DFT results

When layered alpha-LiAlO2 is calculated with derived from r²SCAN and from AFQMC on cohesion (with the RPA's size correction), the cohesive energy density (CED) by auxiliary-field QMC is 0.714 eV/Å³.
When BeCN2 (P21/c) is calculated with derived from r²SCAN and from AFQMC on cohesion (with the RPA's size correction), the cohesive energy density (CED) by auxiliary-field QMC is 0.764 eV/Å³.